Simulation summary

| compound | symmetry | system | method | result |
|---|---|---|---|---|
| Tl2OsBr6 | I4/mmm | 189Os nuclear gamma resonance (NGR) spectrum | r2SCAN+rVV10 | Os isomer shift relative to a ¹⁸⁹Ir source 0.99 mm/s |
| HfZrO4 | P21 | - | DFT (r2SCAN) | r2SCAN band gap without spin-orbit coupling 4.59 eV |